Computed values

the reaction TiCpCl3* + Al(CH3)3* → Al(CH3)3Cl* + TiCpCl2* on Al-terminated γ-TiAl(110)
functional: rev-vdW-DF2
remark: this method missed its lab check; only an estimate, as no saddle converged
Ea relative to separately adsorbed reactants: 0.27 eV

reaction of adsorbed Al(CH3)2 with adsorbed RuCl4 to form adsorbed Al(CH3)2Cl and RuCl3 on Ru(0001)
functional: r²SCAN+rVV10//rev-vdW-DF2
remark: the same calculation in rev-vdW-DF2 missed its lab check; only an estimate, as no saddle converged
Ea relative to separately adsorbed reactants: 0.50 eV

surface reaction Al(CH3)(ads) + H(ads) → Al(ads) + CH4(ads) on Mo(110)
functional: optB88-vdW//rev-vdW-DF2
remark: the same calculation in rev-vdW-DF2 missed its lab check; only an estimate, as no saddle converged
Ea relative to separately adsorbed reactants: 1.45 eV

reaction Ir(EtCp)* + O* → Ir* + cyclo[C(CH2CH3)(O)CHCHCHCH]* on Ir(211)
functional: optB88-vdW//rev-vdW-DF2
remark: the same calculation in rev-vdW-DF2 missed its lab check; the saddle is only one stage's, and another may be higher; DFT didn't follow the whole path
Ea relative to separately adsorbed reactants: 2.77 eV

Pt(CH3)2* + H* → Pt(CH3)* + CH4* on the Si-terminated PtSi(011) surface (b < a < c)
functional: rev-vdW-DF2
remark: this method missed its lab check; a pose with a barely broken bond is lower; a much lower path may exist
Ea relative to separately adsorbed reactants: 1.26 eV

elementary step CH3CH2OH* + iPr-amd* → CH3CH2O* + HiPr-amd* over Cu(111), HiPr-amd: N,N'-diisopropylacetamidine, iPr-amd: N,N'-diisopropylacetamidinate
functional: RPBE//rev-vdW-DF2
Ea relative to separately adsorbed reactants: 0.57 eV

reaction Ta(CH3)* + H* → Ta* + CH4* on Si-terminated TaSi2(10-12)
functional: optB88-vdW//rev-vdW-DF2
remark: the same calculation in rev-vdW-DF2 missed its lab check; the saddle is only one stage's, and another may be higher; DFT didn't follow the whole path
Ea relative to separately adsorbed reactants: 1.00 eV

the reaction H2* + I* → HI* + H* on Si-terminated Mo3Si(110)
functional: RPBE//rev-vdW-DF2
remark: the top lies below the separated reactants or products
Ea relative to separately adsorbed reactants: 1.11 eV

reaction Rh(hfac)* + O* → Rh(CF3C(O)CC(CF3)O)* + OH* on Rh(111), hfac: hexafluoroacetylacetonate
functional: r²SCAN+rVV10//rev-vdW-DF2
remark: the same calculation in rev-vdW-DF2 missed its lab check; the slab's lower magnetic state isn't used
Ea relative to separately adsorbed reactants: 1.78 eV

W(CO)6* + O* → W(CO)5* + CO2* step on the (110) surface of W
functional: RPBE//rev-vdW-DF2
remark: a lower minimum lies just before the saddle; DFT didn't follow the whole path
Ea relative to separately adsorbed reactants: 0.64 eV

Al(N(CH3)2)2* + TiI4* → Al(N(CH3)2)2I* + TiI3* on the Al-terminated Al3Ti(110) surface
functional: RPBE//rev-vdW-DF2
remark: the saddle is only one stage's, and another may be higher; DFT didn't follow the whole path
Ea relative to separately adsorbed reactants: 0.46 eV

the reaction Ta(NH)Cl* + H* → Ta(NH)* + HCl* on N-terminated ε-TaN(10-11)
functional: r²SCAN+rVV10//rev-vdW-DF2
remark: the same calculation in rev-vdW-DF2 missed its lab check; freeing the products takes more than this barrier; probably too high; only an estimate, as no saddle converged; a reactant or product has no intact minimum
Ea relative to separately adsorbed reactants: 3.21 eV

reaction Al(C2H5)3Cl* + CoCl* → Al(C2H5)2Cl* + Co(C2H5)Cl* on the Al/Co-terminated CoAl(110) surface
functional: r²SCAN+rVV10//rev-vdW-DF2
remark: the same calculation in rev-vdW-DF2 missed its lab check; the energy of spin polarization is rev-vdW-DF2's; the program warned about an electronic state; may be too high, as its change with spin is borrowed; the path may rise further; the barrier may be far too high, as the path may not begin at the reactant's lowest pose; only an estimate, as no saddle converged; the slab's lower magnetic state isn't used; further bonds break past the saddle
Ea relative to separately adsorbed reactants: 1.58 eV